Simulation summary

Compound	Symmetry	Case	Method	Remark	Result
Ru	P6₃/mmc, no. 194	interstitial-interstitial B–N complex, 96-site cell, pair separation 2.49 Å, 3 common host neighbours, B with 6 and N with 6 Ru neighbours	DFT-r2SCAN	not checked against measurements; may not be converged with the cell's size	binding energy of the complex (positive if association is favoured) -0.310 eV
Cu	Fm-3m	Mo-Ti pair (Mo on Cu's site and Ti on Cu's site), 108-site supercell	DFT-r2SCAN	this method missed its lab check on indium's pairs in Cu and Ag; the interaction reaches far, so further shells and periodic images may matter	binding energy of the lowest-energy configuration found (positive = attractive) 0.472 eV
Rh	Fm-3m	Ti-Ti pair (Ti on Rh's site), 108-site supercell	DFT-r2SCAN	this method missed its lab check on indium's pairs in Cu and Ag; the interaction reaches far, so further shells and periodic images may matter	binding energy of the lowest-energy configuration found (positive = attractive) -0.071 eV
Al	Fm-3m	Si-F pair (Si on Al's site and F off-centre on a vacant Al site), 108-site supercell, 3.27 Å apart, on lattice sites 3.99 Å apart, sharing 2 host neighbours, F beside 3 Al	PBEsol on rescaled r²SCAN geometries	the same calculation in r2SCAN missed its lab check on indium's pairs in Cu and Ag; may include binding to the vacancy beside F	binding energy of the complex (positive if association is favoured) 0.001 eV
Mo	Im3̄m, no. 229	substitutional-interstitial Mn-O pair (Mn on the Mo site), 108-site cell, d_pair = 3.24 Å, 2 host neighbors in common, CN(O–Mo) = 4	DFT-r2SCAN	not checked against measurements; the functionals find different magnetic states; this functional magnetizes the host in some of these cells, perhaps spuriously	binding energy of the complex (positive if association is favoured) 0.156 eV
CuAl₂	I4/mcm, no. 140	pair of substitutional manganese atoms on the Cu sublattice, θ-type cell of 96 sites, r = 4.31 Å (site-to-site 4.24 Å), 2 common host neighbours, ↑↓ moments	PBEsol on rescaled r²SCAN geometries	not checked against measurements; the functionals find different magnetic states	binding energy of the complex (positive if association is favoured) -0.076 eV
one Ca atom on free-standing monolayer 1H-MoS2 with Re in place of one Mo	-	-	rev-vdW-DF2 on r²SCAN+rVV10 geometries	the same calculation in r2SCAN+rVV10 missed its lab check	adsorption energy at the most stable site, relative to the isolated atom (positive = bound) 1.69 eV; transition-state energy for penetration relative to the free atom 3.97 eV; most favourable site energy, adatom on the perfect sheet taken as zero -0.33 eV; transition-state energy of through-layer migration, adatom on the pristine layer as reference 5.32 eV
single Zr atom on freestanding 1T-HfSe₂ monolayer with one Se vacancy in the top Se layer	-	-	RPBE on r²SCAN+rVV10 geometries	the same calculation in r2SCAN+rVV10 missed its lab check; a site away from the opening is lower	adsorption energy at the most stable site, relative to the isolated atom (positive = bound) 4.52 eV; most favourable site energy, adatom on the perfect sheet taken as zero -0.13 eV